| compound | case | theory | remark | reactant adsorption energy (negative if bound) [eV] | reaction energy with reactants and products at infinite separation [eV] | reaction energy from separated reactants to separated products at the most favorable site found [eV] | pre-desorption reaction energy E$_{rxn}$ (vs. separated reactants) [eV] | ΔE$_{des}$ (gaseous product) [eV] |
|---|---|---|---|---|---|---|---|---|
| (101) face of α-cristobalite (SiO$_{2}$) bearing 4.9 single silanols (≡Si–OH) per square nanometre | reaction O-Ta(NMe2)4* + N2H4 → O-Ta(NMe2)3(NHNH2)* + HNMe2 (co-reactant's ligand exchange; following O-H* + Ta(NMe2)5 → O-Ta(NMe2)4* + HNMe2; the grafted Ta is bonded to one O of the surface), 1.63 nm² cell | HSE06-D3(BJ)//r²SCAN+rVV10 | not checked against measurements | -0.64 | -0.25 | -0.53 | -1.17 | 0.92 |